Simulation summary

clean Si0.25Ge0.75(001)-2×1, band of the Si-H stretch of SiH bonded to two Ge and Si (one mode per cell) at the reacting site after the step SiH2Cl2(g) → SiHCl2* + H* (at the two atoms of one dimer (bare Si and bare Si)), A_cell = 2.5 nm²
functional: r2SCAN+rVV10
remark: the product may have lower forms
average length of the stretching bonds: 1.492 Å
longitudinal Cartesian force constant between the bonded atoms: 16.2 eV/Å²